Tl2CaTe2 [R-3m], (0001)-oriented surface by r2SCAN+rVV10 → surface energy 0.2 J/m2